First-principles data

When B4CoMn2 [Pmmm, No. 47] is calculated with r2SCAN, the density ρ is 6.32 g/cm^3, the energy above the lowest-energy combination of other phases is 60 meV/atom, the cohesive energy is 5.44 eV per atom and the DOS at E_F is 0.42 per eV per atom.
When Co8CsF8LiMg3O40Si16 [C2, No. 5] is calculated with r2SCAN+U+rVV10, the density ρ is 3.26 g/cm^3 and the energy above the lowest-energy combination of other phases is 9 meV/atom.
We ran r2SCAN on AlB4Hf4Mn [P-6m2, No. 187] and found that its density ρ is 10.03 g/cm^3, its energy above the lowest-energy combination of other phases is 98 meV/atom, its cohesive energy is 6.38 eV per atom and its DOS at E_F is 0.34 per eV per atom.
We ran r2SCAN on Cu2Li2O3 [P-1, No. 2] and found that its density ρ is 4.57 g/cm^3, its energy above the lowest-energy combination of other phases is 19 meV/atom and its cohesive energy is 4.09 eV per atom.